Computed values

(100) 180° DW in polar Pca21-phase Hf0.5Zr0.5O2, with the tetragonal pattern kept and the polar layers in register, cations ordered in planes that alternate along c, at +1% biaxial strain across the polar axis by r²SCAN+rVV10 => mean Hf bond length inside a domain 2.154 angstrom, mean Zr bond length inside a domain 2.169 angstrom, average length of the bonds formed by Hf at the domain boundary 2.147 angstrom, average length of the bonds formed by Zr at the domain boundary 2.169 angstrom, mean bond length of Hf at the moving wall's transition state 2.182 angstrom, mean bond length of Zr at the moving wall's transition state 2.161 angstrom
(110) 180° DW in polar Pca21-phase HfO2, with the tetragonal pattern reversed and the polar layers shifted by half a cell by r²SCAN+rVV10 => mean Hf bond length inside a domain 2.143 angstrom, average length of the bonds formed by Hf at the domain boundary 2.146 angstrom, mean bond length of Hf at the moving wall's transition state 2.151 angstrom